With GGA-PBEsol, we obtain for Mn substituting for Co in LaCoIn5 in P4/mmm (1 in 4) a density of states within about 0.4 eV of the Fermi energy of 0.516 states/eV per atom, a near-E<sub>F</sub> spin polarization of -8.19 %, a total spin magnetic moment of the cell of 1.981 μ_B and a largest local spin magnetic moment μ<sub>spin</sub> of 2.856 μ_B. With MS-B86bl, we obtain for Nb<sub>2</sub>PdPtGe<sub>2</sub> in Pmc2<sub>1</sub> a density of states within about 0.4 eV of the Fermi energy of 0.555 states/eV per atom. Calculations on Y substituting for Sc (site 2 of 2) in MgSc4Ag5 in P4/mmm (1 in 16) with r²SCAN yield a density of states within about 0.4 eV of the Fermi energy of 0.743 states/eV per atom. Calculations on CaZn<sub>2</sub>Ga<sub>3</sub> in P6/mmm with r2SCAN+SOC yield a density of states within about 0.4 eV of the Fermi energy of 0.313 states/eV per atom. Calculations on a neutral N interstitial in Ca2Mg3Zn in P63/mmc (36-atom cell) with r²SCAN yield a density of states within about 0.4 eV of the Fermi energy of 0.531 states/eV per atom. Calculations on a Hf-for-Ti substitution in MgTi<sub>2</sub>Nb in P4/mmm (1 in every 16 substituted) with OFR2 yield a density of states within about 0.4 eV of the Fermi energy of 1.291 states/eV per atom. With r²SCAN, we obtain for neutral antisite Ag on the Co sublattice in Co<sub>2</sub>AgAl<sub>4</sub> in R-3m (28-site supercell) a density of states within about 0.4 eV of the Fermi energy of 0.435 states/eV per atom, a near-E<sub>F</sub> spin polarization of -29.70 %, a total spin magnetic moment of the cell of 6.11 μ_B and a largest local spin magnetic moment μ<sub>spin</sub> of 1.101 μ_B. With SOGGA11, we obtain for YCu<sub>6</sub>Ge<sub>2</sub> in P4/mmm a density of states within about 0.4 eV of the Fermi energy of 0.330 states/eV per atom. With HSE, we obtain for a Pb-for-In substitution (14-fold site) in SrSc<sub>2</sub>In<sub>3</sub> in P4/mmm (1 in every 12 substituted) a density of states within about 0.4 eV of the Fermi energy of 0.534 states/eV per atom. Calculations on a neutral Mo monovacancy (next to 3 N) in Ti<sub>2</sub>Mo<sub>6</sub>CN<sub>3</sub> in C2 (36-site supercell) with r²SCAN yield a density of states within about 0.4 eV of the Fermi energy of 0.490 states/eV per atom. With GGA-PBEsol, we obtain for PdFe<sub>2</sub>CoNi in P4mm a density of states within about 0.4 eV of the Fermi energy of 1.010 states/eV per atom, a near-E<sub>F</sub> spin polarization of -58.25 % and a largest local spin magnetic moment μ<sub>spin</sub> of 2.929 μ_B. With r2SCAN+D3(BJ)+SOC, we obtain for CaPd2Ag4 in I4/mmm a density of states within about 0.4 eV of the Fermi energy of 0.313 states/eV per atom. Calculations on TaMo<sub>4</sub>S<sub>10</sub> in Cm with rev-vdW-DF2 yield a density of states within about 0.4 eV of the Fermi energy of 0.233 states/eV per atom. Calculations on Cr<sub>6</sub>AlP in Pm-3 with DFT-LDA yield a density of states within about 0.4 eV of the Fermi energy of 0.691 states/eV per atom. Calculations on Ag<sub>3</sub>TeSe<sub>4</sub> in Pmn2<sub>1</sub> with HSE yield a density of states within about 0.4 eV of the Fermi energy of 0.283 states/eV per atom. With mTASK, we obtain for neutral N in an interstitial position in HfWZn<sub>4</sub> in F-43m (24-site supercell) a density of states within about 0.4 eV of the Fermi energy of 0.330 states/eV per atom.